Simulation summary

DFT-r2SCAN run on GaN(000-1)–TiGa3 interface finished: γ_int = 0.59 J/m2
r2SCAN with HSE06 band edges run on Si(111)–Ru2P interface (remark: this method failed its lab check) finished: Schottky barrier to the conduction band = 0.40 eV, Schottky barrier to the valence band = 0.71 eV
r2SCAN+rVV10 run on Fm-3m VN(100) on Im-3m Cs(100) finished: interface separation energy = 0.53 J/m2, smallest cross-interface atomic separation = 2.97 Å, work function difference (film minus the substrate) = 1.73 eV
r2SCAN with HSE06's opening run on amorphous-SiO2/mostly crystalline HfO2 interface with an oxide layer of Al and Mg in a 50:50 ratio at a dose of 3.6×10¹⁴ cations per cm² (remark: a learned potential made the glass; this method failed its lab check) finished: calculated slab band-gap energy = 4.976 eV
r2SCAN with HSE06 band edges run on Pt2Ga3 on InAlAs2(001) (remark: this method failed its lab check) finished: Schottky barrier to the conduction band = 0.60 eV, Schottky barrier to the valence band = 0.76 eV
DFT-r2SCAN run on a-Hf0.8La0.2O1.9 gate dielectric on In2AsP (remark: a learned potential made the glass; this method failed its lab check) finished: density ρ of the insulating film = 8.178 g/cm³, gate dielectric optical permittivity ε_opt = 4.008
r2SCAN+rVV10 run on tetragonal LaOCl(001) on a fcc Pd(100) substrate (remark: this method missed its lab check) finished: film material's bulk k-value (static, out-of-plane) = 10.5, bulk high-frequency dielectric constant of the film material along the film normal = 3.95
r2SCAN+rVV10 with HSE06 band edges run on Ag(001)/rock salt-structured NaF(001) interface finished: Schottky barrier to the conduction band = 4.03 eV
r2SCAN+rVV10 with HSE06 band edges run on P63mc BeO(10-10) on Cmc21 Ge2ON2(010) finished: hole barrier from the film into the substrate = -1.45 eV, electron barrier from the substrate into the film = 3.69 eV
DFT-HSE06 run on interfacial Co_Ni in NiSi2(110)/Si(110), 1.59×10¹⁴ per cm² (remark: an idealized interface; the same calculation in r2SCAN failed its lab check) finished: substitutional impurity energy on the nickel site in the second atomic plane of NiSi2, referenced to the principal interface site = 0.00 eV, relative energy (Ni site in bulk-like NiSi2 vs. main interface site) = -0.12 eV
r2SCAN+rVV10 run on hexagonal Cd(10-10) on a tetragonal Cu2CdGeSe4(001) substrate (remark: this method failed a lab check: work of separation) finished: interface separation energy = 0.74 J/m2
r2SCAN+rVV10 with HSE06 band edges run on cubic K2Pt(110)/cubic Cs2PbCl6(110) heterojunction finished: hole barrier from the film into the substrate = 2.29 eV, electron barrier from the substrate into the film = 1.69 eV
r2SCAN+rVV10 run on orthorhombic BaSiN2(010) on a cubic BaF2(110) substrate finished: interface separation energy = 0.75 J/m2, smallest cross-interface atomic separation = 2.67 Å, interface dipole potential = -0.39 eV
r2SCAN+rVV10 with HSE06 band edges run on Rh(001)/TiO2(110) (brookite type) interface finished: Schottky barrier to the conduction band = 0.53 eV; vs expt.: Rh on TiO2 (rutile): Schottky barrier for electrons 0 eV (n-type, in hydrogen atmosphere)
r2SCAN+rVV10 with HSE06 band edges run on orthorhombic YF3(010)/cubic ZnS(110) heterojunction finished: hole barrier from the film into the substrate = -4.23 eV, electron barrier from the substrate into the film = 2.68 eV
r2SCAN+rVV10 with HSE06 band edges run on Pnnm In4Te3(010) on F-43m BN(110) finished: hole barrier from the film into the substrate = 3.53 eV, electron barrier from the substrate into the film = -1.80 eV
r2SCAN+rVV10 with HSE06 band edges run on cubic CdTe(110)/tetragonal AlInAs2(112) [zincblende (110)] heterojunction finished: hole barrier from the film into the substrate = -0.22 eV, electron barrier from the substrate into the film = -0.33 eV
HSE06 + spin-orbit coupling run on InAlAs (In content 18.75%)/Ge heterostructure, (110) orientation, at the in-plane lattice constant of Ge (remark: this method failed a lab check: barrier for electrons) finished: electron barrier from the first layer into the second layer = -0.083 eV
r2SCAN+rVV10 run on trigonal Te(10-10) on a cubic La2Hf2O7(110) substrate finished: interface separation energy = 0.30 J/m2, smallest cross-interface atomic separation = 2.80 Å, interface dipole potential = 0.12 eV
r2SCAN+rVV10 run on tetragonal CdZnTe2(100) [zincblende (110)] on a cubic ZnSe(110) substrate finished: interface separation energy = 0.17 J/m2, smallest cross-interface atomic separation = 2.73 Å, interface dipole potential = -0.21 eV
r2SCAN+rVV10 with HSE06 band edges run on P-4m2 Ga2AsP(100) [zincblende (110)] on I41/a SrAu2O4(110) finished: hole barrier from the film into the substrate = 1.72 eV, electron barrier from the substrate into the film = 0.35 eV
r2SCAN+rVV10 run on NiAl(110)/Ti-terminated orthorhombic perovskite-structured CaTiO3(010) interface (remark: this method failed a lab check: a work of adhesion's change between two substrates) finished: work of interfacial separation per unit area = 1.22 J/m2, work of adhesion (lesser of the work of separation and twice the metal surface energy) = 1.22 J/m2, contact angle (CA) = 113 deg
r2SCAN+rVV10 with HSE06 band edges run on orthorhombic InOF(101)/zinc-blende AlSb(110) heterojunction finished: hole barrier from the film into the substrate = -3.29 eV, electron barrier from the substrate into the film = -1.70 eV
r2SCAN+rVV10 run on β-Ta2N(0001) on a cubic PrB6(111) substrate finished: interface separation energy = 4.43 J/m2, smallest cross-interface atomic separation = 2.41 Å, work function difference (film minus the substrate) = 1.15 eV
r2SCAN+rVV10 with HSE06 band edges run on cubic HfPdSn(100)/orthorhombic BaCeO3(010) heterojunction finished: hole barrier from the film into the substrate = 2.62 eV, electron barrier from the substrate into the film = -0.69 eV
r2SCAN with HSE06 band edges run on AlGaN2(10-10)–VP interface (remark: this method failed its lab check) finished: Schottky barrier to the conduction band = 1.40 eV, Schottky barrier to the valence band = 2.78 eV
r2SCAN with HSE06 band edges run on F-terminated diamond(111)–ZrRuSi interface (remark: this method failed its lab check) finished: Schottky barrier to the conduction band = 1.30 eV, Schottky barrier to the valence band = 3.99 eV
r2SCAN+rVV10 run on rhombohedral MoS2(0001) on a tetragonal La2Pd2O5(110) substrate finished: interface separation energy = 0.66 J/m2, smallest cross-interface atomic separation = 2.77 Å, interface dipole potential = 1.15 eV
r2SCAN+rVV10 run on tetragonal MgSiAs2(001) on a chalcopyrite MgGeAs2(001) substrate, coincidence cell 2 finished: interface separation work (W_sep) = 2.26 J/m2, min. cross-interface atomic distance = 2.35 Å, interface dipole energy = 0.44 eV
HSE06 + spin-orbit coupling run on AlN/AlGaN (Al content 50%) heterostructure, (0001) orientation, at the in-plane lattice constant of Al0.6875Ga0.3125N finished: electron barrier from the first layer into the second layer = -0.807 eV, calculated bandgap of the first layer = 5.461 eV, calculated bandgap of the second layer = 4.326 eV
r2SCAN+rVV10 run on TaN(100)–1L-HfSe2 interface finished: unrelaxed work of separation W_sep = 1.467 J/m2, equilibrium interlayer distance deq = 2.692 Å, contact work function = 3.129 eV, vacuum level change (sheet-covered minus bare surface) = 1.642 eV
HSE06 + spin-orbit coupling run on GaAsSb (Sb content 75%)/InAs heterostructure, (001) orientation, at the in-plane lattice constant of GaSb finished: electron barrier from the first layer into the second layer = -0.580 eV, hole barrier from the first layer into the second layer = 0.518 eV, calculated bandgap of the first layer = 0.325 eV, calculated bandgap of the second layer = 0.263 eV